Calculated properties

r²SCAN gives F solute at the Σ7(321)[-111] STGB of fcc Ir (replacing iridium 1.8 Å from the grain-boundary plane, one solute atom for every 0.83 nm²) (remark: this method missed its lab check) a segregation energy from a substitutional site in bulk Ir (negative if bound) of -1.34 eV.